Simulation summary

## vacuum-separated Hf₀.₅Zr₀.₅O₂ (111) slab containing 5 cation planes and constructed from the non-centrosymmetric orthorhombic structure (space group Pca2_1), each surface takes up 1 O as peroxide per 45 Å² cell, polar direction c, Hf and Zr ordered in alternate layers
LDA on r2SCAN+rVV10 geometries results
remark: not checked against measurements; it may have no barrier to the lower form; only metastable
vacuum-level shift on going from the negatively to the positively polarised face: -1.73 eV